Calculated properties

Within HISS+SOC, ordered GaAs0.2Sb0.8 (Cm, no. 8) (at the lattice parameters of In5AsSb4) (remark: doubtful: so small a gap may close between the k-points) is found to have a calculated band-gap energy of 0.04 eV. In experiments on unstrained GaAs0.2Sb0.8 (alloy, F-43m), the band gap is 0.68 eV (polycrystal, 300 K, optical).

Within HISS, Ag2SCl6 (C2/m) is found to have a calculated band-gap energy of 3.18 eV.

Mg2ScPd3 (P4/mmm, no. 123) (ε_[110] = -1.5%, uniaxial) was studied in sX-LDA, where its calculated band-gap energy equals 0.00 eV.

ordered Mg0.25Zn0.75Se (Pmm2, no. 25) was studied in PBEsol, where its calculated band-gap energy equals 1.49 eV.

Within r2SCAN, NbNi6Si (P-6m2, no. 187) (at the lattice parameters of NbNi6Ga) is found to have a calculated band-gap energy of 0.00 eV.

Nb2S (P4/nmm, no. 129) (ε_[110] = +1%, uniaxial) was studied in HSEsol, where its calculated band-gap energy equals 0.00 eV.

SiSSe (C2/m) (at 2 GPa) was studied in HSE06+D3, where its calculated band-gap energy equals 2.98 eV.

ordered MoSi0.5Ge0.5 (P2/m, no. 10) was studied in PBEsol+DMFT, where its calculated band-gap energy equals 0.00 eV.

Within HSE06, NiB2 (P6_3/mmc, no. 194) is found to have a calculated band-gap energy of 0.00 eV.

Lu2C3N6 (R-3c, no. 167) ([1-100] axis strained by +1.6%, remaining dimensions unchanged) was studied in RS-DDH, where its calculated band-gap energy equals 6.31 eV.

Within PBEsol, RbTlHfF6 (P312, no. 149) (at the lattice parameters of CsTlHfF6) is found to have a calculated band-gap energy of 5.16 eV.

Within TASK, BeCdSi2As4 (I-4, no. 82) is found to have a calculated band-gap energy of 1.96 eV.

Si4GePd3 (R3, no. 146) was studied in HSE06, where its calculated band-gap energy equals 0.00 eV.

Within HSE06, MgB2C2 (I4/mcm, no. 140) is found to have a calculated band-gap energy of 1.51 eV.

Within evGW0@r2SCAN, cubic BAs (F-43m) (+2% uniaxial strain along [001], other dimensions held) is found to have a calculated band-gap energy of 1.88 eV. When unstrained BAs (cubic, F-43m) is measured, the band gap is 1.81 eV.

Within HSE06+D3, Sc2SeSCl2 (Pmm2, no. 25) is found to have a calculated band-gap energy of 2.59 eV.

CoSnO2 (P63/mmc) (on the lattice of CrSnO2) was studied in PBEsol, where its calculated band-gap energy equals 0.00 eV.

Within HSE06, Y2PdPtAu2Ag2 (C222, no. 21) is found to have a calculated band-gap energy of 0.00 eV.

ordered Mg0.125Cd0.875S0.125Se0.875 (P3m1, no. 156) (-1.5% biaxial strain in (0001), no Poisson relaxation) was studied in HSE06, where its calculated band-gap energy equals 1.71 eV.

Within HSE06, RbFeF6 (R-3m) is found to have a calculated band-gap energy of 4.01 eV.

K2InBiI6 (R-3, no. 148) was studied in revM06, where its calculated band-gap energy equals 3.05 eV.

Within HISS, IrAuCu2 (R3m, no. 160) is found to have a calculated band-gap energy of 0.00 eV.

V6TaMo (P4/mmm, no. 123) was studied in PBEsol, where its calculated band-gap energy equals 0.00 eV.

Within HSE06, HgZn2S2Te (Imm2, no. 44) is found to have a calculated band-gap energy of 0.87 eV.

Within B1WC, ordered Hg0.5Zn0.5Se0.75Te0.25 (P-4m2, no. 115) is found to have a calculated band-gap energy of 0.56 eV.

Ag6AsPS8 (Pm) was studied in HSE06, where its calculated band-gap energy equals 1.83 eV.

BaNi2Pb2O7 (I4/mmm) (on the lattice of BaNi2Sn2O7) was studied in HISS (remark: doubtful), where its calculated band-gap energy equals 1.85 eV.

Within vdW-DF-C09, BaMg2H6 (P4/mmm) is found to have a calculated band-gap energy of 2.48 eV.

ordered In0.25Ga0.25Al0.5N (R-3m, no. 166) (+2% biaxial strain in (0001), no Poisson relaxation) was studied in HSE06, where its calculated band-gap energy equals 3.02 eV.

aluminum thiophosphate (I-4, no. 82) was studied in RS-DDH, where its calculated band-gap energy equals 3.71 eV.

Within r2SCAN0, MgSc2HfO6 (R3, no. 146) is found to have a calculated band-gap energy of 7.57 eV.

Within MS0, Sr3SeTe2 (P-3m1, no. 164) (at the lattice parameters of Ba3SeTe2) is found to have a calculated band-gap energy of 2.63 eV.